compound; symmetry; method; remark; mixing energy relative to BaRhIrSn2 and BaRhCuSn2 in the I-4m2 structure [meV/atom]
orthorhombic Sn6Ir2CuRh3Ba3; F222; SG4; doubtful: it includes the strain energy of another functional's geometry; 0.687